Calculated properties

[r2SCAN] P substituting for Ti at the coincidence interface of C54 TiSi2(001) with Ta-terminated WC-type TaN(0001), one solute atom per 1.38 nm², matched at 7:19 surface cells, rotated by 4.2°, TaN strained by -1.2% and -1.8%, with a the shortest axis and c the longest (remark: not checked against measurements; an idealized interface, with no sites tried inside the TaN; the host has moments that may be an artifact): segregation energy from a substitutional site in bulk TiSi2 (negative if bound) (most stable site) = -3.64 eV
[r2SCAN] substitutional Co on a Ti site at the C54 TiSi₂(001)/Si-terminated 3C-SiC(111) coincidence interface, Ti-site substitution at 1.2 Å from the interface plane, 0.59 nm² of interface per solute atom, supercell of 3:7 surface unit cells, rotated 10.7°, strain on SiC 1.6% and 1%, cell setting with a shortest and c longest (remark: not checked against measurements; an idealized interface, with no sites tried inside the SiC): segregation energy from a substitutional site in bulk TiSi2 (negative if bound) = -1.56 eV
[RPBE] Ni replacing Ti at the coherent interface between C54-TiSi₂(001) and O-terminated α-quartz SiO₂(0001), one solute atom per 0.59 nm², matched at 1:1 surface cells, rotated by 0.1°, SiO₂ strained by -2.9% and -3.4%, with a the shortest axis and c the longest (remark: not checked against measurements; an idealized interface, with no sites tried inside the SiO2): segregation energy from a substitutional site in bulk TiSi2 (negative if bound) (most stable site) = -1.24 eV
[r2SCAN] Ru substituting for Si at the coincidence interface of C54 TiSi2(001) with Ru(0001), area per solute atom 0.79 nm², surface unit cell ratio 1:3, rotation angle 29.9°, Ru strain 2% and 1.4%, axis convention a < b < c (remark: not checked against measurements; an idealized interface, with no sites tried inside the Ru): segregation energy from a substitutional site in bulk TiSi2 (negative if bound) (most stable site) = -0.90 eV